Calculated properties

An O atom (neighbours Ga at 1.90 Å (which has 4 O), Ga at 1.90 Å (5 O), Zn at 2.03 Å (5 O), Zn at 2.23 Å (4 O); 3.82 Å from the defect) at an O vacancy holding two H (charge 0; as two H on metals; the missing O was bonded to 2 In and 2 Zn; nearest metals In at 1.9 Å, In at 2.2 Å, Zn at 2.3 Å, Zn at 2.3 Å and Ga at 3.4 Å) in amorphous InGaZnO4 of low density (5.24 g/cm³) was studied in LAK on r²SCAN geometries (remark: such values missed their lab check; a learned potential made the glass), where its ¹⁷O QCC (C_Q) equals 3.51 MHz and its EFG tensor asymmetry equals 0.65.